Computed values

At the LAK level, Bi3 Ge4 In1 Te10 (Pm) (remark: doubtful: the gap is so narrow that the bands may be inverted) shows an electron effective mass m* of 0.83 mₑ.

At the PBE+D3(BJ) level, Cd1 O2 Sn1 (P2_1/m) (cell parameters taken from SnZnO2) shows an average distance from each atom to its closest neighbor of 2.080 Å and an average of the 4 shortest interatomic distances from the Cd site of 2.236 Å.